First-principles data

We ran RPBE on rescaled rev-vdW-DF2 geometries on one C-for-Si substitution 3.2 Å deep in Mo₃Si(110) with Si termination (C moves off-site on relaxation) (remark: the same calculation in rev-vdW-DF2 missed its lab check on pure metals) and found that its ΔE_sub for C replacing Si, with μ(C) = E(CH₄, gas) − 2 E(H₂, gas) and μ(Si) = E(solid Si) per atom is 5.16 eV. We ran PBEsol on r2SCAN geometries on Cu at an Ti site in a-Ru₅₀Ti₅₀ (averaged over sites) (remark: not checked against measurements; a learned potential made the glass; only 1 site gave a value) and found that its substitution energy relative to bulk Cu and bulk Ti is 1.01 eV. We ran r2SCAN+rVV10 on rescaled rev-vdW-DF2 geometries on one bromine atom incorporated on the silicon sublattice in the outermost plane of the silicon-terminated (021) face of ZrSi₂ (axes c < a < b, Br relaxes off the site) (remark: the same calculation in rev-vdW-DF2 missed its lab check on pure metals) and found that its substitution energy of Br for Si (Br referenced to gas-phase HBr minus ½ H₂, Si to solid Si) is -2.13 eV and its seg. energy (ref. like site at depth 5.6 Å, negative favors this site) is -4.60 eV. When Ru on W's site in amorphous WSi2 (mean over sites) is calculated with PBEsol on r2SCAN geometries (remark: not checked against measurements; a learned potential made the glass), the substitution energy relative to bulk Ru and bulk W is -0.72 eV.